When the AcBbA BcCaB → AcBbA CaAbC slide of an α-In$_{2}$Se$_{3}$-type In$_{2}$S$_{3}$ bilayer, upper layer fourfold side down, lower fourfold side up (under 1 GPa of vertical compressive stress, atomic planes lettered upward, capitals mark anions) is calculated with rev-vdW-DF2 (remark: the same calculation in r2SCAN+rVV10 missed its lab check; a layer's own planes slip at some shifts, so it may keep its form only by symmetry), the width of a shear domain wall (Frenkel-Kontorova model) is 2.89 nm. We ran rev-vdW-DF2 on a bilayer of ZrSSe (S-Zr-Se from the bottom) on ZrSSe (Se-Zr-S from the bottom) sliding from AcB CaB to AcB AbC stacking (sites lettered from the bottom, anions in capitals) (remark: the same calculation in r2SCAN+rVV10 missed its lab check; sensitive to the choice of valence shells) and found that its width of a shear domain wall (Frenkel-Kontorova model) is 4.54 nm. When GaSe-type InS in a parallel bilayer, interlayer slip from the AbbA BccB to the AbbA CaaC stacking (stacking sequence read from the bottom up, capital letters denote anions) is calculated with DFT (LDA) (remark: the same calculation in r2SCAN+rVV10 missed its lab check), the width of a shear domain wall (Frenkel-Kontorova model) is 3.23 nm. When a 0°-aligned GaSe bilayer with one layer shifting laterally from AbbA BccB to AbbA CaaC registry (ε$_{biaxial}$ = -4%, registry given bottom first, anions in caps) is calculated with rev-vdW-DF2 (remark: the same calculation in r2SCAN+rVV10 missed its lab check; sensitive to the choice of valence shells), the width of a shear domain wall (Frenkel-Kontorova model) is 4.81 nm.